First-principles data

PtCo<sub>2</sub>Fe [Pmm2], +2.4% strain along [010], no Poisson relaxation
functional: PET-OMat-S (machine-learned potential)
strain energy: 6.819 meV/atom
uniaxial stress (tension positive): 7.100 GPa

Ni2AgIn [P-6m2], +1.5% biaxial strain in the (0001) plane
functional: MACE-MPA-0 (machine-learned potential)
strain energy: 3.120 meV/atom
average in-plane normal stress (+ tensile, − compressive): 1.950 GPa

SiGe [Pm], -0.8% uniaxial strain along [010]
functional: GFN1-xTB (tight binding)
strain energy: 0.529 meV/atom
uniaxial stress (tension positive): -0.917 GPa

La2Ru6InSi3 [Pmm2], +1.5% uniaxial strain along [001]
functional: MACE-MPA-0 (machine-learned potential)
remark: doubtful: it relaxed to a cell whose proportions differ from the given one's by over 8%
strain energy: 0.584 meV/atom
uniaxial stress (tension positive): 0.708 GPa

NiCo<sub>3</sub>Si<sub>8</sub> [C2/m], +2% strain along [100], no Poisson relaxation
functional: PET-OMat-S (machine-learned potential)
strain energy: 3.512 meV/atom
uniaxial stress (tension positive): 4.129 GPa

MgCo2Sn2S2 [C2/m], -1.5% biaxial strain in the (001) plane
functional: PET-OMat-S (machine-learned potential)
strain energy: 2.592 meV/atom
average in-plane normal stress (+ tensile, − compressive): -1.597 GPa

Hf2TiSe6 [R-3], +2.4% uniaxial strain along [11-20], other dimensions held
functional: PBE+D3(BJ)
strain energy: 4.161 meV/atom
uniaxial stress (tension positive): 2.607 GPa

L10 NiFe, +1% (001) biaxial strain
functional: PET-OMat-S (machine-learned potential)
strain energy: 1.377 meV/atom
average in-plane normal stress (+ tensile, − compressive): 1.949 GPa

InGa2AlO6 [Cm], -2% uniaxial strain along [001]
functional: DFT (PBE)
strain energy: 3.163 meV/atom
uniaxial stress (tension positive): -4.255 GPa

rock-salt PbSe, -0.8% (110) biaxial strain
functional: PET-OMat-S (machine-learned potential)
strain energy: 0.902 meV/atom
average in-plane normal stress (+ tensile, − compressive): -0.621 GPa

ordered Hf<sub>0.75</sub>Zr<sub>0.25</sub>O<sub>2</sub> [P-42m], -1.2% (001) biaxial strain
functional: DFT (PBEsol)
strain energy: 6.403 meV/atom
average in-plane normal stress (+ tensile, − compressive): -7.564 GPa

NiCoTiSi<sub>6</sub> [P3m1], uniaxial strain ∥ [1-100]: -1%
functional: SevenNet-0 (machine-learned potential)
strain energy: 0.388 meV/atom
uniaxial stress (tension positive): -0.863 GPa